Calculated properties

| Compound | Case | Functional | Remark | ΔG⦵ at 25 °C [kJ/mol] |
|---|---|---|---|---|
| aqueous conversion of [Ni(C2H4NO2)(H2O)4]⁺ (octahedral, triplet, ligand bound by 1 O on N and 1 carbonyl O, protonated at amide N) to [Ni(C2H4NO2)(H2O)3]⁺ (square pyramidal, triplet, ligand bound by 1 O on N and 1 carbonyl O, protonated at amide N) | balanced by liquid water; ligand, in any protonation state: acetohydroxamate | LC-ωPBE-D3(BJ)/SMD//B3LYP-D4 with no outer waters | not checked against measurements; a structure keeps a stray imaginary mode | 14.9 |
| aqueous conversion of [MoO(OH)3(H2O)] (trigonal bipyramidal, doublet) to [MoO(OH)3(H2O)2] (octahedral, doublet) | H₂O(l) used to balance the equation | ωB97M-V/SMD//B3LYP-D4 with 12 explicit outer waters and a learned potential's vibrations | not checked against measurements; unsure by about 10 kJ/mol | 7.0 |
| the aqueous conversion of [Ta(O2)(OH)3(H2O)2] (distorted pentagonal bipyramidal, singlet, ligand bound by 2 O) to [Ta(O2)(OH)3(H2O)] (octahedral, singlet, ligand bound by 2 O) | balanced by liquid water; ligand, in any protonation state: peroxide | PBE0-D3(BJ)/SMD//B3LYP-D4 with no outer waters | not checked against measurements | 6.0 |
| aqueous conversion of [Ta(C4H5NO4)(OH)3] (distorted octahedral, singlet, ligand bound by 1 amine N and 2 carboxyl O) to [Ta(C4H6NO4)(OH)4(H2O)] (octahedral, singlet, ligand bound by 1 carboxyl O, protonated at amine N) | balanced by liquid water; ligand, in any protonation state: L-aspartate | r²SCAN-D4/SMD//B3LYP-D4 with no outer waters | not checked against measurements | 10.6 |